DFT results

AlGaIn₂O₆ in #8, under biaxial strain of +0.5% in the (010) plane
functional: r2SCAN
average electron effective mass: 0.26 m0

Ru₂As₂TeSe in #2, using the Fe₂As₂TeSe cell parameters
functional: r2SCAN+rVV10
average electron effective mass: 0.78 m0

InAg₃P₂O₈ in #12
functional: r2SCAN
average electron effective mass: 0.46 m0

C₂₂H₁₂O₄ in #2
functional: rVV10
remark: doubtful: the cell isn't fully relaxed
average electron effective mass: 3.01 m0

BeCd₂Mg₃Se₆ in #156
functional: GLLB-SC
average electron effective mass: 0.21 m0

In₂Te₂ClBr in #8
functional: MS-PBEl
average electron effective mass: 0.37 m0

C₄H₄N₈ in #14, P = 2 GPa
functional: r2SCAN+D4
average electron effective mass: 1.42 m0

LaSH in #187
functional: HSE06
average electron effective mass: 0.34 m0

PbCaSrBaSe₄ in #2, ordered P1̄ structure
functional: r2SCAN
remark: doubtful
average electron effective mass: 0.46 m0

Li4SnS4 in I-42m
functional: r2SCAN
average electron effective mass: 0.55 m0

BaKSb in #189
functional: HSE06
average electron effective mass: 0.21 m0

ZrHf₂Pb₂O₈ in #12, P = 20 GPa
functional: r2SCAN
remark: doubtful
average electron effective mass: 1.17 m0

zirconium titanate in #13, under biaxial strain of -1% in the (010) plane
functional: r2SCAN
average electron effective mass: 2.14 m0

Bi₄SrBaO₁₂ in #12, under biaxial strain of +0.8% in the (001) plane
functional: PBEsol
average electron effective mass: 0.41 m0

Hf2PtNiGe2 in R3m, on the lattice of Ti2PtNiGe2
functional: HSE06
average electron effective mass: 0.95 m0

ZrTeS₄ in #10
functional: LDA
remark: doubtful
average electron effective mass: 0.26 m0